DFT results

hydroxylated (-111) surface of monoclinic HfO2 with 2.3 terminal and 2.3 bridging OH groups per nm², surface Hf atom (bonded to 6 O, and to O of the adsorbate; 1.6 Å below the adsorbate-free surface's top heavy atom) beside the adsorbed product of the step O-H* + Hf(MeCp)2Me(OMe) → O-Hf(MeCp)Me(OMe)* + MeCpH, coverage = 0.76/nm2 by r2SCAN ΔSCF on r2SCAN+rVV10 geometries (remark: its lab check passed, but had no case like this; the product may have lower forms; less sure for a transition metal in a compound) → ΔBE(Hf 4f7/2) vs. the substrate peak 0.15 eV, Hf 4f7/2 XPS shift due to initial-state effects, measured from the substrate's own peak 0.06 eV, final-state component of the Hf 4f7/2 CLS (referenced to the substrate line) 0.09 eV